Simulation summary

When Cs₂LuGaO₄ [No. 36] is calculated with r2SCANh, the volume is 22 Å^3/atom.
We ran DFT (r2SCAN) on Hg₄Sn₃ [No. 166] and found that its volume is 26 Å^3/atom.